Computed values

CaBi2 in Cmcm, No. 63, H_i by r²SCAN+rVV10 -> binding energy for single-H insertion -0.65 eV, volume occupied by a single inserted H atom 5.8 Å³, net cell magnetic moment change ΔM for one added H atom 0.00 μB